| Compound | Symmetry | Case | Functional | Result |
|---|---|---|---|---|
| Mg2CdO3 | P2/m | - | B1WC | computed lowest direct bandgap 2.994 eV; median of the optical transition energies 10.72 eV |
| Mg2Hg4SSe5 | P3m1 | -3% biaxial strain parallel to (0001) | HSE06 | computed lowest direct bandgap 0.392 eV |
| MgGeS3 | Pnma | - | HSE06 | computed lowest direct bandgap 1.136 eV; median of the optical transition energies 4.109 eV |
| RbHg2GaTe4 | I222 | - | DSH | computed lowest direct bandgap 2.078 eV |
| calcium astatide (CaAt2) | P-3m1 | - | DD-RSH-CAM | computed lowest direct bandgap 4.719 eV |
| Pb3P2Se6 | P-3 | [1-100] axis strained uniaxially by +2% | PBEsol | computed lowest direct bandgap 1.127 eV |
| Cd4STe3 | R3m | in the unit cell of Hg4STe3 | HSEsol | computed lowest direct bandgap 0.943 eV |
| Sn7S5SeTe | R3m | on the lattice of Pb7S5SeTe | PBEsol | computed lowest direct bandgap 0.390 eV |
| Y3AlTe6 | R-3 | - | LC-ωPBE | computed lowest direct bandgap 6.157 eV |
| sinoite (disilicon dinitride oxide) | - | [100]–[010] shear strain: +3.6% | PBEsol0 | computed lowest direct bandgap 7.221 eV |
| InGa4Sb5 | Imm2 | in the unit cell of InAl4Sb5 | HSE06 | computed lowest direct bandgap 0.442 eV |
| Mg2Pb5S5Se2 | Cm | -3% uniaxial strain along [010], other dimensions held | HSE06 | computed lowest direct bandgap 1.192 eV |